Simulation summary

freestanding (011)-oriented Hf0.5Zr0.5O2 thin film 12 cation layers thick, cut from the ferroelectric orthorhombic Pca2_1 phase, polarization along the c axis, alternating Hf/Zr layers, bare surfaces by PBEsol on r2SCAN+rVV10 geometries (remark: not checked against measurements) → total energy of the corresponding bulk phase relative to the bulk m-phase (P21/c) 55.2 meV per cation